With AM05, we obtain for PtPdAl2 (space group Fm-3m) a density of states within about 0.2 eV of the Fermi level of 0.323 states/eV per atom and a mean Fermi velocity of 9.881 10⁵ m/s.

With DFT-PBEsol, we obtain for monoclinic Au2KCs3AsP (space group Pm) (+2% (001) biaxial strain, out-of-plane dimension fixed) (remark: without LO-TO splitting) a top optical phonon of 290 cm-1.

With DFT-r2SCAN, we obtain for trigonal PbSi2CGe2 (space group P3m1) (+1% (11-20) biaxial strain) a lattice constant a of 3.888 Å, a lattice constant c of 9.556 Å, a density of 5.622 g/cm³, a mean distance to the nearest neighbour of 2.214 Å, a shortest distance from C to its first shell of neighbours of 1.877 Å and a longest distance from C to its first shell of neighbours of 1.877 Å.

With DFT-r2SCAN, we obtain for orthorhombic VTiB4 (space group Immm) a volume of 8.1 Å³/atom.

Calculations on tetragonal AuNi2 (space group I4/mmm) with DFT-PBEsol yield a density of states within about 0.2 eV of the Fermi level of 1.488 states/eV per atom, a mean Fermi velocity of 2.284 10⁵ m/s, a spin polarisation near the Fermi level of -75.22 %, a shear modulus (Hill average) of 58.83 GPa, a Young's modulus (Hill average) of 160.8 GPa and an elastic constant C11 of 272.3 GPa.

Calculations on orthorhombic ZnPt2Rh (space group Cmmm) (-4.5% (001) biaxial strain) with DFT-r2SCAN yield a lattice constant a of 5.267 Å, a lattice constant b of 7.253 Å, a lattice constant c of 2.906 Å, a density of 16.71 g/cm³, a mean distance to the nearest neighbour of 2.634 Å and a shortest distance from Zn to its first shell of neighbours of 2.634 Å.

With HSE12s, we obtain for Co3Ag2Ni3 (space group P3m1) (remark: doubtful: the cell isn't fully relaxed) a density of states within about 0.2 eV of the Fermi level of 0.312 states/eV per atom, a spin polarisation near the Fermi level of -27.17 % and a largest spin moment on one atom of 2.511 μB.

Calculations on rhombohedral Al4Ga3P6As (space group R3m) with PET-MAD-S 1.6 (machine-learned potential) yield a shear modulus (Hill average) of 46.65 GPa, a Young's modulus (Hill average) of 116.6 GPa, an elastic constant C11 of 148.7 GPa, an elastic constant C12 of 46.55 GPa, an elastic constant C13 of 36.82 GPa and an elastic constant C33 of 159.6 GPa.